{"formula": "fct iron platinum", "case": "(201)-oriented surface", "xc": "r2SCAN", "work function [eV]": 4.55}